compound & space group & system & theory & remark & result \\
\hline
BaCd$_{3}$HgSr & R3m & - & GGA-PBEsol & - & formation energy -0.34 eV per atom \\
Au$_{2}$CrPd$_{9}$ & P4/mmm & indium incorporated on the gold sublattice, 1 of 4 replaced & HSE & not the ground state; doubtful & substitution energy -2.06 eV \\
LaTiO3 & C2/m & (001) surface, 17.5 Å film & AM05 & doubtful: it includes the strain energy of another functional's geometry & surface energy 1.63 J/m² \\
AgLuTe$_{2}$ & P$\bar{4}$2$_{1}$m & - & HSE & - & volume 28.9 Å³ per atom \\